First-principles data

r2SCAN+rVV10 predicts that monoclinic Rb3CeAc2S6 (space group C2/m, #12) has a nearest neighbours (Ce–S) of 2.90 Å, a nearest neighbours (Ac–S) of 3.00 Å and a nearest neighbours (Rb–S) of 3.35 Å.
r2SCAN+U gives tetragonal LaNpO2Cl2 (space group P4mm, #99) a nearest neighbours (Np–O) of 2.37 Å, a nearest neighbours (La–O) of 2.38 Å and a nearest neighbours (Np–Cl) of 3.12 Å.
r²SCAN predicts that orthorhombic Nb3WMn4 (space group Pmmm, #47) has a nearest neighbours (W–Mn) of 2.58 Å and a nearest neighbours (Nb–Mn) of 2.62 Å.
r2SCAN+U gives MgV2O4 (space group P1) a nearest neighbours (V–O) of 1.90 Å and a nearest neighbours (Mg–O) of 1.96 Å.
r²SCAN gives monoclinic CsK(H6TeO6)(SO4) (space group P2_1/c, #14) a nearest neighbours (H–O) of 0.99 Å, a nearest neighbours (S–O) of 1.48 Å, a nearest neighbours (Te–O) of 1.92 Å, a nearest neighbours (K–O) of 2.69 Å and a nearest neighbours (Cs–O) of 3.05 Å.
r²SCAN gives monoclinic ordered Sc3Hf1.5Zr0.5 (space group P2_1/m, #11) a nearest neighbours (Sc–Hf) of 2.87 Å, a nearest neighbours (Sc–Zr) of 2.96 Å and a nearest neighbours (Sc–Sc) of 3.16 Å.
r²SCAN gives tetragonal Pd7AgP2 (space group I4/mmm, #139) a nearest neighbours (Pd–P) of 2.35 Å and a nearest neighbours (Pd–Ag) of 2.80 Å.
r²SCAN gives rhombohedral Ba6GaN (space group R-3, #148) a nearest neighbours (Ba–N) of 2.79 Å and a nearest neighbours (Ba–Ga) of 3.42 Å.
r2SCAN+rVV10 gives monoclinic C3H5F5N2O2V2 (space group P2_1, #4) a nearest neighbours (N–H) of 1.02 Å, a nearest neighbours (C–H) of 1.07 Å, a nearest neighbours (V–O) of 1.59 Å, a nearest neighbours (H–F) of 1.76 Å and a nearest neighbours (V–F) of 1.92 Å.
r²SCAN gives tetragonal LaMg4Pd2 (space group P4_2/mnm, #136) a nearest neighbours (Mg–Pd) of 2.74 Å and a nearest neighbours (La–Pd) of 3.02 Å.
r²SCAN gives orthorhombic Y2MgCo2 (space group Cmmm, #65) a nearest neighbours (Co–Co) of 2.22 Å, a nearest neighbours (Y–Co) of 2.90 Å and a nearest neighbours (Mg–Co) of 3.01 Å.
r²SCAN gives monoclinic Sc3Ta2C4 (space group C2/m, #12) a nearest neighbours (Ta–C) of 2.10 Å and a nearest neighbours (Sc–C) of 2.25 Å.
r²SCAN gives Ra2YAg5S6 (space group C2/m) a nearest neighbours (Ag–S) of 2.40 Å, a nearest neighbours (Y–S) of 2.78 Å and a nearest neighbours (Ra–S) of 3.25 Å.
r2SCAN+rVV10 gives cubic La3ZnO (space group Pm-3m, #221) a nearest neighbours (La–O) of 2.50 Å and a nearest neighbours (La–Zn) of 3.53 Å.
r2SCAN+U predicts that orthorhombic MnSc2UO8 (space group Cmmm, #65) has a nearest neighbours (Mn–O) of 1.90 Å, a nearest neighbours (U–O) of 2.02 Å and a nearest neighbours (Sc–O) of 2.03 Å.
r²SCAN gives orthorhombic Sc2Hf3Al (space group Cmmm, #65) a nearest neighbours (Sc–Al) of 3.05 Å, a nearest neighbours (Sc–Hf) of 3.07 Å and a nearest neighbours (Hf–Hf) of 3.09 Å.
r²SCAN gives orthorhombic Sr3Ag2Sn2 (space group Pbcm, #57) a nearest neighbours (Ag–Sn) of 2.84 Å, a nearest neighbours (Sr–Ag) of 3.25 Å and a nearest neighbours (Sr–Sn) of 3.34 Å.
r²SCAN predicts that tetragonal CaYZnAl (space group P4mm, #99) has a nearest neighbours (Y–Zn) of 3.06 Å, a nearest neighbours (Y–Al) of 3.13 Å and a nearest neighbours (Ca–Zn) of 3.17 Å.
r²SCAN predicts that monoclinic ScMgAu6 (space group C2/m, #12) has a nearest neighbours (Au–Au) of 2.90 Å, a nearest neighbours (Mg–Au) of 2.90 Å and a nearest neighbours (Sc–Au) of 2.90 Å.
r²SCAN predicts that HfNb3Al2C2 (space group P3m1) has a nearest neighbours (Nb–C) of 2.19 Å, a nearest neighbours (Hf–C) of 2.23 Å and a nearest neighbours (Nb–Al) of 2.87 Å.
r2SCAN+rVV10 predicts that tetragonal Ba2MnAu3Sb4 (space group P-4m2, #115) has a nearest neighbours (Au–Sb) of 2.72 Å, a nearest neighbours (Mn–Sb) of 2.82 Å and a nearest neighbours (Ba–Au) of 3.66 Å.
r²SCAN predicts that monoclinic FeCo2Pd6 (space group C2/m, #12) has a nearest neighbours (Fe–Co) of 2.47 Å, a nearest neighbours (Fe–Pd) of 2.52 Å and a nearest neighbours (Co–Pd) of 2.60 Å.
r²SCAN predicts that tetragonal LaPd4Si2 (space group P4_2/mnm, #136) has a nearest neighbours (Pd–Si) of 2.47 Å and a nearest neighbours (La–Si) of 3.09 Å.
r²SCAN gives Ba6O5Se (space group C2/m) a nearest neighbours (Ba–O) of 2.61 Å and a nearest neighbours (Ba–Se) of 3.12 Å.
r²SCAN predicts that tetragonal ScFeGe (space group P4/nmm, #129) has a nearest neighbours (Fe–Ge) of 2.56 Å and a nearest neighbours (Sc–Ge) of 2.76 Å.
r²SCAN gives orthorhombic DyRuB2 (space group Pnma, #62) a nearest neighbours (B–B) of 1.76 Å, a nearest neighbours (Ru–B) of 2.23 Å and a nearest neighbours (Dy–B) of 2.63 Å.
r²SCAN predicts that cubic CaZn2 (space group Fd-3m, #227) has a nearest neighbours (Zn–Zn) of 2.75 Å and a nearest neighbours (Ca–Zn) of 3.22 Å.
r²SCAN gives monoclinic silver pyrosilicate (Ag6Si2O7) (space group P2/c, #13) a nearest neighbours (Si–O) of 1.62 Å and a nearest neighbours (Ag–O) of 2.18 Å.
r²SCAN gives cubic CsPdF3 (space group Pm-3m, #221) a nearest neighbours (Pd–F) of 2.18 Å and a nearest neighbours (Cs–F) of 3.09 Å.
r²SCAN predicts that NdPd2Ge (space group Pnma) has a nearest neighbours (Pd–Ge) of 2.55 Å and a nearest neighbours (Nd–Pd) of 3.05 Å.
r²SCAN gives orthorhombic U3Fe2Si7 (space group Cmmm, #65) a nearest neighbours (Fe–Si) of 2.22 Å and a nearest neighbours (U–Si) of 2.83 Å.
r2SCAN+U gives rhombohedral Li3Cr3SiO8 (space group R-3m, #166) a nearest neighbours (Si–O) of 1.80 Å, a nearest neighbours (Cr–O) of 1.98 Å and a nearest neighbours (Li–O) of 2.11 Å.